* InP [F4̄3m], ordered alloy formed by replacing 1 out of every 8 P atoms with Si, neutral In₈P₇Si supercell, space group F4̄3m: r²SCAN average lattice constant a (per host unit cell) 5.925 Å
* (2×1)-reconstructed Si(100) surface with each dimer atom capped by one F, N atom (bonded to 2 C and Ta; one of 4 alike) of intact adsorbed Ta(NMe2)5, surface concentration Γ = 0.85 nm⁻²: r2SCAN ΔSCF on r2SCAN+rVV10 geometries (remark: not checked against measurements; at best metastable, as a reacted form is lower) nitrogen 1s core-level binding-energy shift relative to N bonded to 2 C and Ta in gaseous Ta[N(CH3)2]5, mean of 5 atoms of this kind 0.90 eV, initial-state contribution to the N 1s core-level binding-energy shift relative to N bonded to 2 C and Ta in gaseous Ta(NMe2)5, averaged over 5 such atoms 2.06 eV, ΔEFS(N 1s) relative to N bonded to 2 C and Ta in gaseous Ta(NMe2)5, mean over 5 such atoms -1.16 eV